| compound | case | method | remark | harmonic frequency ω [cm⁻¹] |
|---|---|---|---|---|
| hydroxylated α-cristobalite SiO2(101) (single silanols, 4.9 OH/nm²) | band of the antisymmetric Si-C stretch of CH3 bonded to Si (mixed with the rock of CH3 bonded to Si; skeletal bend at Si bonded to two C and two O; one mode per cell) at the reacting site after the step O-H* + SiMe3(OMe) → O-SiMe2(OMe)* + CH4, 1.6 nm² cell | rev-vdW-DF2 | such values missed their lab check in r2SCAN+rVV10; the product may have lower forms | 796 |